| formula | case | theory | remark | result |
|---|---|---|---|---|
| C(ad) layer on Sc/Si-terminated ScSi(010) (cell edges c < a < b) | periodic surface cell of 1.16 square nanometres | RPBE//rev-vdW-DF2 | not checked against measurements | mean formation energy per adsorbate at 0.9 per nm², against CH₄(g) and H₂(g) 2.67 eV |
| atomic P adsorbed on Si-terminated RhSi(011) (MnP structure type, axes b < a < c) | periodic surface cell of 1.58 square nanometres | rev-vdW-DF2 | not checked against measurements; lies above a mixture of thinner and denser layers in rev-vdW-DF2 | mean formation energy per adsorbate at 5.1 per nm², against PH₃(g) and H₂(g) -0.75 eV |
| an adlayer of atomic Br on Mo(110) | 1.12 nm² cell | r²SCAN+rVV10//rev-vdW-DF2 | at best metastable in rev-vdW-DF2; a forced packing, past saturation | E_f per adsorbate at 12.5 nm⁻² (average, referenced to Br₂(g)) -1.67 eV |
| layer of adsorbed N(CH₃)₂ on the Al-terminated γ-TiAl(110) slab | periodic surface cell of 1.37 square nanometres | optB88-vdW//rev-vdW-DF2 | not checked against measurements | mean formation energy per adsorbate at 5.1 per nm², referenced to CH₄(g), NH₃(g) and H₂(g) 1.13 eV; mean formation energy per adsorbate at 5.8 per nm², referenced to CH₄(g), NH₃(g) and H₂(g) 1.31 eV |
| an adlayer of CH3O on Si-terminated NbSi2(10-12) | 1.53 nm² cell | r²SCAN+rVV10//rev-vdW-DF2 | not checked against measurements; the surface itself rearranges; may be far too high, as forms that rebuild the surface were set aside | mean formation energy per adsorbate at 12.4 per nm², referenced to CH₄(g), H₂O(g) and H₂(g) 0.58 eV; mean formation energy per adsorbate at 13.0 per nm², referenced to CH₄(g), H₂O(g) and H₂(g) 0.69 eV |
| an adlayer of SiH3 on Si-terminated Mo3Si(110) | 1.35 nm² cell | rev-vdW-DF2 | not checked against measurements | mean formation energy per adsorbate at 0.7 per nm², against SiH₄(g) and H₂(g) -1.18 eV; mean formation energy per adsorbate at 3.0 per nm², against SiH₄(g) and H₂(g) -1.17 eV; mean formation energy per adsorbate at 3.7 per nm², against SiH₄(g) and H₂(g) -1.00 eV; mean formation energy per adsorbate at 4.4 per nm², against SiH₄(g) and H₂(g) -0.90 eV; mean formation energy per adsorbate at 5.9 per nm², against SiH₄(g) and H₂(g) -0.77 eV |
| Al(CH₃) overlayer on RhAl(110) with both Al and Rh exposed | periodic surface cell of 1.01 square nanometres | r²SCAN+rVV10//rev-vdW-DF2 | not checked against measurements | mean formation energy per adsorbate at 1.0 per nm², against Al(s), CH₄(g) and H₂(g) -1.01 eV; mean formation energy per adsorbate at 2.0 per nm², against Al(s), CH₄(g) and H₂(g) -1.03 eV; mean formation energy per adsorbate at 4.0 per nm², against Al(s), CH₄(g) and H₂(g) -1.06 eV; mean formation energy per adsorbate at 5.9 per nm², against Al(s), CH₄(g) and H₂(g) -1.00 eV; mean formation energy per adsorbate at 6.9 per nm², against Al(s), CH₄(g) and H₂(g) -0.88 eV; mean formation energy per adsorbate at 7.9 per nm², against Al(s), CH₄(g) and H₂(g) -0.77 eV |
| Cp/Ni(111) | periodic surface cell of 0.85 square nanometres | RPBE//rev-vdW-DF2 | not checked against measurements | mean formation energy per adsorbate at 1.2 per nm², against CH₄(g) and H₂(g) 6.11 eV; mean formation energy per adsorbate at 2.4 per nm², against CH₄(g) and H₂(g) 6.44 eV; mean formation energy per adsorbate at 3.5 per nm², against CH₄(g) and H₂(g) 6.83 eV |
| CH₃O/t-WSi₂(112), Si-terminated surface | periodic surface cell of 1.24 square nanometres | rev-vdW-DF2 | not checked against measurements; the surface itself rearranges | mean formation energy per adsorbate at 5.6 per nm², referenced to CH₄(g), H₂O(g) and H₂(g) -0.25 eV; mean formation energy per adsorbate at 6.4 per nm², referenced to CH₄(g), H₂O(g) and H₂(g) -0.19 eV; mean formation energy per adsorbate at 7.2 per nm², referenced to CH₄(g), H₂O(g) and H₂(g) -0.10 eV; mean formation energy per adsorbate at 8.0 per nm², referenced to CH₄(g), H₂O(g) and H₂(g) -0.04 eV; mean formation energy per adsorbate at 9.6 per nm², referenced to CH₄(g), H₂O(g) and H₂(g) 0.18 eV |
| adlayer of Cp on Si-terminated CoSi₂(111) | periodic surface cell of 1.12 square nanometres | RPBE//rev-vdW-DF2 | not checked against measurements | mean formation energy per adsorbate at 0.9 per nm², against CH₄(g) and H₂(g) 6.96 eV; mean formation energy per adsorbate at 1.8 per nm², against CH₄(g) and H₂(g) 7.07 eV; mean formation energy per adsorbate at 2.7 per nm², against CH₄(g) and H₂(g) 7.22 eV |
| CH on Rh(211) | periodic surface cell of 1.07 square nanometres | r²SCAN+rVV10//rev-vdW-DF2 | the slab's lower magnetic state isn't used | mean formation energy per adsorbate at 0.9 per nm², against CH₄(g) and H₂(g) 0.50 eV; mean formation energy per adsorbate at 3.7 per nm², against CH₄(g) and H₂(g) 0.57 eV; mean formation energy per adsorbate at 5.6 per nm², against CH₄(g) and H₂(g) 0.59 eV; mean formation energy per adsorbate at 7.5 per nm², against CH₄(g) and H₂(g) 0.71 eV; mean formation energy per adsorbate at 9.4 per nm², against CH₄(g) and H₂(g) 0.87 eV; mean formation energy per adsorbate at 11.2 per nm², against CH₄(g) and H₂(g) 0.98 eV |
| CH₃CH(CH₂)CH₃ overlayer on CoAl(110) with both Al and Co exposed | periodic surface cell of 0.91 square nanometres | RPBE//rev-vdW-DF2 | not checked against measurements; a forced packing, past saturation | mean formation energy per adsorbate at 6.6 per nm², against CH₄(g) and H₂(g) 5.54 eV |
| atomic nitrogen on the Si-terminated (011) face of PtSi (axes b < a < c) | periodic surface cell of 1.58 square nanometres | RPBE//rev-vdW-DF2 | not checked against measurements; the surface itself rearranges; at best metastable in rev-vdW-DF2; may be far too high, as forms that rebuild the surface were set aside | E_f per adsorbate at 5.7 nm⁻² (average, referenced to N₂(g)) 0.81 eV; E_f per adsorbate at 8.2 nm⁻² (average, referenced to N₂(g)) 0.79 eV |
| atomic Al adlayer on Cu(111) | periodic surface cell of 0.9 square nanometres | optB88-vdW//rev-vdW-DF2 | not checked against measurements | mean formation energy per adsorbate at 1.1 per nm², against Al(s) 0.14 eV; mean formation energy per adsorbate at 13.3 per nm², against Al(s) -0.39 eV; mean formation energy per adsorbate at 15.5 per nm², against Al(s) -0.29 eV; mean formation energy per adsorbate at 17.7 per nm², against Al(s) -0.19 eV |
| adsorbed CHC on the Ru/Si-terminated (110) surface of CsCl-type RuSi | periodic surface cell of 0.97 square nanometres | RPBE//rev-vdW-DF2 | not checked against measurements; the surface itself rearranges; at best metastable in rev-vdW-DF2 | mean formation energy per adsorbate at 9.3 per nm², against CH₄(g) and H₂(g) 4.61 eV |
| adlayer of MoCp on Mo/Si-terminated tetragonal MoSi2(110) | periodic surface cell of 1.61 square nanometres | r²SCAN+rVV10//rev-vdW-DF2 | not checked against measurements; lies above a mixture of thinner and denser layers in rev-vdW-DF2 | mean formation energy per adsorbate at 1.2 per nm², against Mo(s), CH₄(g) and H₂(g) 5.35 eV; mean formation energy per adsorbate at 3.1 per nm², against Mo(s), CH₄(g) and H₂(g) 5.58 eV |
| an adlayer of atomic F on Si-terminated C54-TiSi2(111) | 1.36 nm² cell | optB88-vdW//rev-vdW-DF2 | not checked against measurements; the surface itself rearranges; at best metastable in rev-vdW-DF2; may be far too high, as forms that rebuild the surface were set aside | E_f per adsorbate at 19.8 nm⁻² (average, referenced to F₂(g)) -3.75 eV |
| adlayer of (CH₃)₃CN on the Si-terminated (110) surface of Mo₅Si₃ | periodic surface cell of 1.68 square nanometres | rev-vdW-DF2 | not checked against measurements | mean formation energy per adsorbate at 0.6 per nm², referenced to CH₄(g), NH₃(g) and H₂(g) 1.40 eV; mean formation energy per adsorbate at 1.2 per nm², referenced to CH₄(g), NH₃(g) and H₂(g) 1.40 eV; mean formation energy per adsorbate at 1.8 per nm², referenced to CH₄(g), NH₃(g) and H₂(g) 1.39 eV; mean formation energy per adsorbate at 2.4 per nm², referenced to CH₄(g), NH₃(g) and H₂(g) 1.52 eV; mean formation energy per adsorbate at 3.0 per nm², referenced to CH₄(g), NH₃(g) and H₂(g) 1.71 eV; mean formation energy per adsorbate at 3.6 per nm², referenced to CH₄(g), NH₃(g) and H₂(g) 1.98 eV |
| an adlayer of CuCp on Al-terminated θ-CuAl2(001) | 1.83 nm² cell | rev-vdW-DF2 | not checked against measurements | mean formation energy per adsorbate at 0.5 per nm², against Cu(s), CH₄(g) and H₂(g) 5.33 eV; mean formation energy per adsorbate at 1.6 per nm², against Cu(s), CH₄(g) and H₂(g) 5.27 eV; mean formation energy per adsorbate at 2.7 per nm², against Cu(s), CH₄(g) and H₂(g) 5.24 eV; mean formation energy per adsorbate at 3.3 per nm², against Cu(s), CH₄(g) and H₂(g) 5.41 eV |
| adlayer of CHC on the Si-terminated (111) surface of NiSi₂ | periodic surface cell of 1.15 square nanometres | r²SCAN+rVV10//rev-vdW-DF2 | not checked against measurements | mean formation energy per adsorbate at 0.9 per nm², against CH₄(g) and H₂(g) 4.08 eV |
| SiH₃ on Pt(111) | periodic surface cell of 1.29 square nanometres | RPBE//rev-vdW-DF2 | - | mean formation energy per adsorbate at 0.8 per nm², against SiH₄(g) and H₂(g) -0.75 eV; mean formation energy per adsorbate at 1.6 per nm², against SiH₄(g) and H₂(g) -0.75 eV; mean formation energy per adsorbate at 2.3 per nm², against SiH₄(g) and H₂(g) -0.74 eV; mean formation energy per adsorbate at 3.1 per nm², against SiH₄(g) and H₂(g) -0.74 eV |
| atomic Ta adlayer on Al-terminated Al₃Ta(110) | periodic surface cell of 1.4 square nanometres | optB88-vdW//rev-vdW-DF2 | not checked against measurements; lies above a mixture of thinner and denser layers in rev-vdW-DF2 | mean formation energy per adsorbate at 15.8 per nm², against Ta(s) 0.72 eV |
| Al(CH₃) overlayer on IrAl(110) with both Al and Ir exposed | periodic surface cell of 1.02 square nanometres | optB88-vdW//rev-vdW-DF2 | not checked against measurements; the surface itself rearranges; a forced packing, past saturation | mean formation energy per adsorbate at 10.8 per nm², against Al(s), CH₄(g) and H₂(g) -0.15 eV |
| an adlayer of acac on Al/Ni-terminated NiAl(110) | 0.94 nm² cell, acac: acetylacetonate | r²SCAN+rVV10//rev-vdW-DF2 | not checked against measurements; the surface itself rearranges; at best metastable in rev-vdW-DF2; may be far too high, as forms that rebuild the surface were set aside | mean formation energy per adsorbate at 5.3 per nm², referenced to CH₄(g), H₂O(g) and H₂(g) 5.88 eV |
| an adlayer of atomic Ni on Ni-terminated δ-Ni2Si(100) (axes b < a < c) | 1.05 nm² cell | rev-vdW-DF2 | not checked against measurements; the program warned about an electronic state | mean formation energy per adsorbate at 3.8 per nm², against Ni(s) 0.06 eV |
| atomic C adlayer on Ir(211) | periodic surface cell of 1.09 square nanometres | RPBE//rev-vdW-DF2 | - | mean formation energy per adsorbate at 0.9 per nm², against CH₄(g) and H₂(g) 1.58 eV; mean formation energy per adsorbate at 3.7 per nm², against CH₄(g) and H₂(g) 1.77 eV; mean formation energy per adsorbate at 5.5 per nm², against CH₄(g) and H₂(g) 1.92 eV |
| SiH on Ru(0001) | periodic surface cell of 1.02 square nanometres | optB88-vdW//rev-vdW-DF2 | - | mean formation energy per adsorbate at 14.7 per nm², against SiH₄(g) and H₂(g) -0.97 eV; mean formation energy per adsorbate at 15.7 per nm², against SiH₄(g) and H₂(g) -0.81 eV |
| Si-terminated IrSi(011) bearing a CH₃O adlayer (axes b < a < c) | periodic surface cell of 1.57 square nanometres | r²SCAN+rVV10//rev-vdW-DF2 | not checked against measurements; the surface itself rearranges; at best metastable in rev-vdW-DF2; may be far too high, as forms that rebuild the surface were set aside | mean formation energy per adsorbate at 10.8 per nm², referenced to CH₄(g), H₂O(g) and H₂(g) 0.61 eV |
| an adlayer of CH3C on Ni/Si-terminated NiSi(010) (axes b < a < c) | 1.16 nm² cell | optB88-vdW//rev-vdW-DF2 | not checked against measurements | mean formation energy per adsorbate at 0.9 per nm², against CH₄(g) and H₂(g) 1.42 eV; mean formation energy per adsorbate at 1.7 per nm², against CH₄(g) and H₂(g) 1.43 eV; mean formation energy per adsorbate at 3.5 per nm², against CH₄(g) and H₂(g) 1.48 eV |
| SiCl on W(110) | periodic surface cell of 1.14 square nanometres | r²SCAN+rVV10//rev-vdW-DF2 | at best metastable in rev-vdW-DF2; a forced packing, past saturation; lies above a mixture of thinner and denser layers in rev-vdW-DF2 | mean formation energy per adsorbate at 11.4 per nm², referenced to SiH₄(g), HCl(g) and H₂(g) -1.94 eV; mean formation energy per adsorbate at 13.2 per nm², referenced to SiH₄(g), HCl(g) and H₂(g) -1.22 eV |
| layer of CH₃O adsorbed on the (001) face of beta-Mo₂N terminated by both molybdenum and nitrogen | periodic surface cell of 1.08 square nanometres | RPBE//rev-vdW-DF2 | not checked against measurements | mean formation energy per adsorbate at 9.3 per nm², referenced to CH₄(g), H₂O(g) and H₂(g) 1.02 eV; mean formation energy per adsorbate at 11.1 per nm², referenced to CH₄(g), H₂O(g) and H₂(g) 1.43 eV |
| adlayer of Cp on Si-terminated TaSi₂(101̄2) | periodic surface cell of 2.04 square nanometres | RPBE//rev-vdW-DF2 | not checked against measurements; the surface itself rearranges | mean formation energy per adsorbate at 5.4 per nm², against CH₄(g) and H₂(g) 7.72 eV |